Compound & Symmetry & Theory & Wavenumber of the lowest-lying optical phonon at the Brillouin zone centre (negative if imaginary) [1/cm] \\
\hline
HfV2N2 & Immm & PBEsol & 141.6 \\
ordered In0.5Al0.5Se & R-3m & SevenNet-0 (machine-learned potential) & -52.91 \\
In4AuLiLa2 & Amm2 & PET-OMat-S (machine-learned potential) & 48.49 \\
LuSbO4 & I41/a & MACE-MPA-0 (machine-learned potential) & 49.59 \\
AlScCs2F4Cl4 & I4/mmm & PET-MAD-S 1.6 (machine-learned potential) & 53.99 \\
CO2 & Cmce & LDA & 90.88 \\
AlNi2Mg & P63/mmc & MACE-MPA-0 (machine-learned potential) & 98.67 \\
ordered Pb2ZnSe2.5Te0.5 & P-3m1 & HSE06 & -58.68 \\